DFT results

compound, symmetry, system, functional, result
Pa2CuAu3 intermetallic, Pmm2, -, DFT (r2SCAN), shear modulus μ 23 GPa; elastic modulus 63 GPa
K2HfTe3 (potassium hafnium telluride), C2/m, (131) slab, r2SCAN+rVV10, surface energy γ 0.3 J/m²
CsMgScSe2S, P2_1/m, -, hybrid DFT (HSE06), calculated Eg 3.0 eV
MgIn2SeS3, P4_1, -, r2SCAN+rVV10, calculated Eg 1.3 eV
Pd4B (palladium boride), Fdd2, -, DFT (r2SCAN), formation energy -0.2 eV/atom
Mg3GeTa6O20, Cmm2, -, hybrid DFT (HSE06), magnetic moment 0.0 μB per atom
NiRu2Os7Cu6Zn2H2, P3m1, without spin polarization, DFT (r2SCAN), formation energy 0.0 eV/atom
VO(AsO4), P-1, -, r2SCAN+rVV10, mass density 4.14 g/cm^3; cohesion energy 5.08 eV/atom
β-V2O5, P21/m, -, r2SCAN+D4, interlayer sliding barrier 11.09 meV/Å^2
Ca5Y2O8 (calcium yttrium oxide), C2/m, -, DFT (r2SCAN), shear modulus μ 71 GPa; elastic modulus 175 GPa
BiMn3(IO3)(SeO3)7, P1, -, hybrid DFT (HSE06), calculated Eg 1.9 eV
Zr4Pb2C3 (zirconium lead carbide), R-3m, -, DFT (r2SCAN), mass density 8.54 g/cm^3; formation energy with respect to competing phases 55 meV/atom; cohesion energy 6.46 eV/atom; total density of states (TDOS) at EF 0.29 per eV per atom
NaSr7Ir4Nb4O24, R3, -, DFT (r2SCAN), mass density 7.18 g/cm^3; formation energy with respect to competing phases 8 meV/atom; cohesion energy 5.94 eV/atom; total density of states (TDOS) at EF 0.28 per eV per atom
BaGeSiO5, P21/c, -, hybrid DFT (HSE06), calculated min. direct gap 5.85 eV; mass density 4.13 g/cm^3; formation energy with respect to competing phases 21 meV/atom
AgHgCd2InTeS4, P1, -, r2SCAN+rVV10, shear modulus μ 14 GPa; elastic modulus 39 GPa
Si9O2N6, P2_1, -, hybrid DFT (HSE06), calculated min. direct gap 2.88 eV